{"formula": "Pd3Pt3Si2Ge", "sg": "Pm", "xc": "DFT-PBEsol", "mean distance from Ge to its 9 nearest neighbours [Å]": 2.646, "mean distance from Si to its 9 nearest neighbours [Å]": 2.517}